First-principles data

bcc Mo Σ3(110) twist GB with N solute, 1.19 solute atoms/nm²; DFT (PBEsol) (remark: the same calculation in r2SCAN missed its lab check); E<sub>seg</sub> at the most stable site (reference: most stable site in bulk Mo, negative = bound): -1.35 eV